Simulation summary

Q: What does r2SCAN meta-GGA give for Hf₂EuNaO₆ in Cmmm, orthorhombic?
A: The E_form is -3.29 eV per atom.

Q: What does r2SCAN meta-GGA give for LaK₃Sb₂ in P2₁/m, monoclinic?
A: The E_form is -0.82 eV per atom.

Task: estimate the r2SCAN meta-GGA result for GaBe₃Sc₂ in R3̄m, rhombohedral.
Answer: E_form -0.24 eV per atom

Task: estimate the r2SCAN+rVV10 result for PdLaSb in F4̄3m, cubic.
Answer: E_form -1.23 eV per atom

Task: estimate the r2SCAN meta-GGA result for Os₂Ta₂HfB₂ in Cmmm, orthorhombic.
Answer: E_form -0.70 eV per atom

Task: estimate the r2SCAN+rVV10 result for Rb2CuAsSe4 in Fddd.
Answer: E_form -0.69 eV per atom

Task: estimate the r2SCAN+rVV10 result for PaOF₃ in P3, trigonal.
Answer: E_form -3.94 eV per atom

Q: What does HSE06 hybrid DFT give for Ho₂SrO₄ in Pnma, orthorhombic?
A: The E_form is -3.47 eV per atom.

Q: What does r2SCAN meta-GGA give for FeBaCl₅ in C2/c, monoclinic?
A: The E_form is -1.83 eV per atom.

Task: estimate the r2SCAN+rVV10 result for ThCsCl₃F₂ in Pnma, orthorhombic.
Answer: E_form -3.11 eV per atom

Task: estimate the r2SCAN+rVV10 result for PbKF₃ in R3c, rhombohedral.
Answer: E_form -2.72 eV per atom

Task: estimate the r2SCAN+rVV10 result for TlRbCl₂ in Fm3̄m, cubic.
Answer: E_form -1.74 eV per atom

Task: estimate the r2SCAN meta-GGA result for Zn₁₄Ni₃La₂ in R3̄m, rhombohedral.
Answer: E_form -0.33 eV per atom

Task: estimate the r2SCAN meta-GGA result for Al₃Cu₄Ni₂Mn₃ in P3̄m1, trigonal.
Answer: E_form -0.31 eV per atom

Q: What does r2SCAN+rVV10 give for K5As2O4(N3)3 in Cm?
A: The E_form is -0.76 eV per atom.

Q: What does r2SCAN+rVV10 give for Mn₄ZnS₅ in P3m1, trigonal?
A: The E_form is -1.07 eV per atom.